DFT results

At the LAK + Boltzmann transport with a constant mean free path level, Ni3P-type Ta3Ge (DFT-r2SCAN optimised crystal structure) (remark: the same calculation in r2SCAN missed its lab check) shows an ordinary weak-field Hall coefficient at 295 K (negative if electron-like) (field along a) of 15.0 ×10⁻¹⁰ m³/C, an ordinary weak-field Hall coefficient at 295 K (negative if electron-like) (field along c) of -3.68 ×10⁻¹⁰ m³/C and an ordinary weak-field Hall coefficient at 295 K (negative if electron-like) (averaged over directions) of 8.79 ×10⁻¹⁰ m³/C.
According to r2SCAN + Boltzmann transport with a constant mean free path, ZrNiSb (Pnma) (r2SCAN structure, axes b < a < c) (remark: this method missed its lab check) has an ordinary weak-field Hall coefficient at 295 K (negative if electron-like) (field along a) of 5.45 ×10⁻¹⁰ m³/C, an ordinary weak-field Hall coefficient at 295 K (negative if electron-like) (field along b) of 3.49 ×10⁻¹⁰ m³/C, an ordinary weak-field Hall coefficient at 295 K (negative if electron-like) (field along c) of 1.94 ×10⁻¹⁰ m³/C and an ordinary weak-field Hall coefficient at 295 K (negative if electron-like) (averaged over directions) of 3.63 ×10⁻¹⁰ m³/C.
At the HSE06 + Boltzmann transport with a constant relaxation time level, YNi2B2C (I4/mmm) (DFT-r2SCAN optimised crystal structure) (remark: the same calculation in r2SCAN missed its lab check on Hall coefficients for a constant mean free path) shows an ordinary weak-field Hall coefficient at 295 K (negative if electron-like) (field along a) of -1.61 ×10⁻¹⁰ m³/C, an ordinary weak-field Hall coefficient at 295 K (negative if electron-like) (field along c) of -2.03 ×10⁻¹⁰ m³/C and an ordinary weak-field Hall coefficient at 295 K (negative if electron-like) (averaged over directions) of -1.75 ×10⁻¹⁰ m³/C.
At the r2SCAN + Boltzmann transport with a constant relaxation time level, CsCl-type TiOs (DFT-r2SCAN optimised crystal structure) (remark: this method missed its lab check on Hall coefficients for a constant mean free path) shows an ordinary weak-field Hall coefficient at 295 K (negative if electron-like) of 6.06 ×10⁻¹⁰ m³/C.
At the LAK + Boltzmann transport with a constant relaxation time level, C15 YNi2 (DFT-r2SCAN optimised crystal structure) (remark: the same calculation in r2SCAN missed its lab check on Hall coefficients for a constant mean free path; the mean Hall coefficient's sign depends on the scattering that is assumed) shows an ordinary weak-field Hall coefficient at 295 K (negative if electron-like) of 3.88 ×10⁻¹⁰ m³/C.
At the PBEsol + Boltzmann transport with a constant relaxation time level, CaZn2 (Imma) (r2SCAN structure, axes a < b < c) (remark: the same calculation in r2SCAN missed its lab check on Hall coefficients for a constant mean free path; the mean Hall coefficient's sign depends on the scattering that is assumed) shows an ordinary weak-field Hall coefficient at 295 K (negative if electron-like) (field along a) of -2.05 ×10⁻¹⁰ m³/C, an ordinary weak-field Hall coefficient at 295 K (negative if electron-like) (field along b) of 1.48 ×10⁻¹⁰ m³/C, an ordinary weak-field Hall coefficient at 295 K (negative if electron-like) (field along c) of 1.79 ×10⁻¹⁰ m³/C and an ordinary weak-field Hall coefficient at 295 K (negative if electron-like) (averaged over directions) of 0.405 ×10⁻¹⁰ m³/C.
According to r2SCAN with spin–orbit coupling + Boltzmann transport with a constant relaxation time, ZrHg3 (Pm-3m) (DFT-r2SCAN optimised crystal structure) (remark: the same calculation in r2SCAN missed its lab check on Hall coefficients for a constant mean free path; the lattice has imaginary phonons at 295 K in one or more functionals; the mean Hall coefficient's sign depends on the scattering that is assumed) has an ordinary weak-field Hall coefficient at 295 K (negative if electron-like) of -5.69 ×10⁻¹⁰ m³/C.
At the r2SCAN + Boltzmann transport with a constant mean free path level, LaPtAl (Pnma) (structure optimized with r2SCAN, axes chosen so that c > a > b) (remark: this method missed its lab check; the mean Hall coefficient's sign depends on the scattering that is assumed; the bands' parts of the mean Hall coefficient nearly cancel, so unequal scattering could change even its sign) shows an ordinary weak-field Hall coefficient at 295 K (negative if electron-like) (field along a) of -0.910 ×10⁻¹⁰ m³/C, an ordinary weak-field Hall coefficient at 295 K (negative if electron-like) (field along b) of -13.6 ×10⁻¹⁰ m³/C, an ordinary weak-field Hall coefficient at 295 K (negative if electron-like) (field along c) of -1.96 ×10⁻¹⁰ m³/C and an ordinary weak-field Hall coefficient at 295 K (negative if electron-like) (averaged over directions) of -5.50 ×10⁻¹⁰ m³/C.
At the LAK + Boltzmann transport with a constant mean free path level, Mg3TiNi2 (Fd-3m) (DFT-r2SCAN optimised crystal structure) (remark: the same calculation in r2SCAN missed its lab check) shows an ordinary weak-field Hall coefficient at 295 K (negative if electron-like) of 2.62 ×10⁻¹⁰ m³/C.
At the HSE06 + Boltzmann transport with a constant relaxation time level, Pd3Pb2Se2 (R-3m) (DFT-r2SCAN optimised crystal structure) (remark: the same calculation in r2SCAN missed its lab check on Hall coefficients for a constant mean free path; the mean Hall coefficient's sign depends on the scattering that is assumed) shows an ordinary weak-field Hall coefficient at 295 K (negative if electron-like) (field along a) of -24.0 ×10⁻¹⁰ m³/C, an ordinary weak-field Hall coefficient at 295 K (negative if electron-like) (field along c) of 2.77 ×10⁻¹⁰ m³/C and an ordinary weak-field Hall coefficient at 295 K (negative if electron-like) (averaged over directions) of -15.1 ×10⁻¹⁰ m³/C.
According to PBEsol + Boltzmann transport with a constant mean free path, LuNi2Ge2 (I4/mmm) (DFT-r2SCAN optimised crystal structure) (remark: the same calculation in r2SCAN missed its lab check; the mean Hall coefficient's sign depends on the scattering that is assumed) has an ordinary weak-field Hall coefficient at 295 K (negative if electron-like) (field along a) of 0.559 ×10⁻¹⁰ m³/C, an ordinary weak-field Hall coefficient at 295 K (negative if electron-like) (field along c) of -0.943 ×10⁻¹⁰ m³/C and an ordinary weak-field Hall coefficient at 295 K (negative if electron-like) (averaged over directions) of 0.058 ×10⁻¹⁰ m³/C.
At the HSE06 + Boltzmann transport with a constant mean free path level, Pt5AlP (P4/mmm) (DFT-r2SCAN optimised crystal structure) (remark: the same calculation in r2SCAN missed its lab check; a component's sign depends on the scattering that is assumed) shows an ordinary weak-field Hall coefficient at 295 K (negative if electron-like) (field along a) of -0.014 ×10⁻¹⁰ m³/C, an ordinary weak-field Hall coefficient at 295 K (negative if electron-like) (field along c) of 6.29 ×10⁻¹⁰ m³/C and an ordinary weak-field Hall coefficient at 295 K (negative if electron-like) (averaged over directions) of 2.09 ×10⁻¹⁰ m³/C.
According to LAK + Boltzmann transport with a constant mean free path, B2 LuCd (DFT-r2SCAN optimised crystal structure) (remark: the same calculation in r2SCAN missed its lab check; the mean Hall coefficient's sign depends on the scattering that is assumed) has an ordinary weak-field Hall coefficient at 295 K (negative if electron-like) of 1.19 ×10⁻¹⁰ m³/C.
At the r2SCAN with spin–orbit coupling + Boltzmann transport with a constant mean free path level, TaPt2 (Cmcm) (crystal structure from r²SCAN, lattice constants ordered c < b < a) (remark: the same calculation in r2SCAN missed its lab check) shows an ordinary weak-field Hall coefficient at 295 K (negative if electron-like) (field along a) of 2.83 ×10⁻¹⁰ m³/C, an ordinary weak-field Hall coefficient at 295 K (negative if electron-like) (field along b) of -0.482 ×10⁻¹⁰ m³/C, an ordinary weak-field Hall coefficient at 295 K (negative if electron-like) (field along c) of 1.18 ×10⁻¹⁰ m³/C and an ordinary weak-field Hall coefficient at 295 K (negative if electron-like) (averaged over directions) of 1.18 ×10⁻¹⁰ m³/C.
According to r2SCAN + Boltzmann transport with a constant relaxation time, L21 Cu2HfAl (DFT-r2SCAN optimised crystal structure) (remark: this method missed its lab check on Hall coefficients for a constant mean free path) has an ordinary weak-field Hall coefficient at 295 K (negative if electron-like) of -2.22 ×10⁻¹⁰ m³/C.
According to HSE06 + Boltzmann transport with a constant mean free path, rock-salt ScS (Fm-3m) (r2SCAN structure) (remark: the same calculation in r2SCAN missed its lab check) has an ordinary weak-field Hall coefficient at 295 K (negative if electron-like) of -1.79 ×10⁻¹⁰ m³/C.
At the HSE06 + Boltzmann transport with a constant relaxation time level, Mo5Ge3 (I4/mcm) (DFT-r2SCAN optimised crystal structure) (remark: the same calculation in r2SCAN missed its lab check on Hall coefficients for a constant mean free path) shows an ordinary weak-field Hall coefficient at 295 K (negative if electron-like) (field along a) of -3.27 ×10⁻¹⁰ m³/C, an ordinary weak-field Hall coefficient at 295 K (negative if electron-like) (field along c) of 4.67 ×10⁻¹⁰ m³/C and an ordinary weak-field Hall coefficient at 295 K (negative if electron-like) (averaged over directions) of -0.624 ×10⁻¹⁰ m³/C.
At the r2SCAN with spin–orbit coupling + Boltzmann transport with a constant mean free path level, CsGa7 (R-3m) (DFT-r2SCAN optimised crystal structure) (remark: the same calculation in r2SCAN missed its lab check; a component's sign depends on the scattering that is assumed; so anisotropic that a polycrystal's value can lie far from the mean) shows an ordinary weak-field Hall coefficient at 295 K (negative if electron-like) (field along a) of -76.6 ×10⁻¹⁰ m³/C, an ordinary weak-field Hall coefficient at 295 K (negative if electron-like) (field along c) of -14.3 ×10⁻¹⁰ m³/C and an ordinary weak-field Hall coefficient at 295 K (negative if electron-like) (averaged over directions) of -55.9 ×10⁻¹⁰ m³/C.
At the r2SCAN + Boltzmann transport with a constant relaxation time level, SrAg (Pnma) (crystal structure from r²SCAN, cell edges b, c, a in order of increasing length) (remark: this method missed its lab check on Hall coefficients for a constant mean free path) shows an ordinary weak-field Hall coefficient at 295 K (negative if electron-like) (field along a) of 3.62 ×10⁻¹⁰ m³/C, an ordinary weak-field Hall coefficient at 295 K (negative if electron-like) (field along b) of -1.92 ×10⁻¹⁰ m³/C, an ordinary weak-field Hall coefficient at 295 K (negative if electron-like) (field along c) of 1.61 ×10⁻¹⁰ m³/C and an ordinary weak-field Hall coefficient at 295 K (negative if electron-like) (averaged over directions) of 1.10 ×10⁻¹⁰ m³/C.
According to r2SCAN + Boltzmann transport with a constant mean free path, YSn2 (Cmcm) (structure optimized with r2SCAN, axes chosen so that b > a > c) (remark: this method missed its lab check; the mean Hall coefficient's sign depends on the scattering that is assumed; the bands' parts of the mean Hall coefficient nearly cancel, so unequal scattering could change even its sign) has an ordinary weak-field Hall coefficient at 295 K (negative if electron-like) (field along a) of 0.514 ×10⁻¹⁰ m³/C, an ordinary weak-field Hall coefficient at 295 K (negative if electron-like) (field along b) of 0.473 ×10⁻¹⁰ m³/C, an ordinary weak-field Hall coefficient at 295 K (negative if electron-like) (field along c) of 0.606 ×10⁻¹⁰ m³/C and an ordinary weak-field Hall coefficient at 295 K (negative if electron-like) (averaged over directions) of 0.531 ×10⁻¹⁰ m³/C.
According to PBEsol + Boltzmann transport with a constant relaxation time, L12 LaSn3 (DFT-r2SCAN optimised crystal structure) (remark: the same calculation in r2SCAN missed its lab check on Hall coefficients for a constant mean free path) has an ordinary weak-field Hall coefficient at 295 K (negative if electron-like) of -0.304 ×10⁻¹⁰ m³/C.
According to r2SCAN + Boltzmann transport with electron-phonon scattering, NiB (Cmcm) (axes a < c < b) (remark: this method missed its lab check on Hall coefficients for a constant mean free path) has an ordinary weak-field Hall coefficient at 295 K (negative if electron-like) (field along a) of 1.08 ×10⁻¹⁰ m³/C, an ordinary weak-field Hall coefficient at 295 K (negative if electron-like) (field along b) of 3.94 ×10⁻¹⁰ m³/C, an ordinary weak-field Hall coefficient at 295 K (negative if electron-like) (field along c) of 1.50 ×10⁻¹⁰ m³/C, an ordinary weak-field Hall coefficient at 295 K (negative if electron-like) (averaged over directions) of 2.17 ×10⁻¹⁰ m³/C and a phonon-limited Hall mobility at 295 K (from the means over directions) of 23 cm²/(V s).
At the r2SCAN + Boltzmann transport with a constant relaxation time level, beta-LiSn (I41/amd) (r2SCAN structure) (remark: this method missed its lab check on Hall coefficients for a constant mean free path) shows an ordinary weak-field Hall coefficient at 295 K (negative if electron-like) (field along a) of 8.20 ×10⁻¹⁰ m³/C, an ordinary weak-field Hall coefficient at 295 K (negative if electron-like) (field along c) of 3.24 ×10⁻¹⁰ m³/C and an ordinary weak-field Hall coefficient at 295 K (negative if electron-like) (averaged over directions) of 6.55 ×10⁻¹⁰ m³/C.
At the LAK + Boltzmann transport with a constant relaxation time level, YPdIn (P-62m) (DFT-r2SCAN optimised crystal structure) (remark: the same calculation in r2SCAN missed its lab check on Hall coefficients for a constant mean free path; may not be converged; so anisotropic that a polycrystal's value can lie far from the mean) shows an ordinary weak-field Hall coefficient at 295 K (negative if electron-like) (field along a) of 1.57 ×10⁻¹⁰ m³/C, an ordinary weak-field Hall coefficient at 295 K (negative if electron-like) (field along c) of 14.9 ×10⁻¹⁰ m³/C and an ordinary weak-field Hall coefficient at 295 K (negative if electron-like) (averaged over directions) of 6.03 ×10⁻¹⁰ m³/C.